Within r2SCAN+U, Sr2BiNiO6 (space group No. 14) is found to have a Ni magnetic moment of 1.12 μB.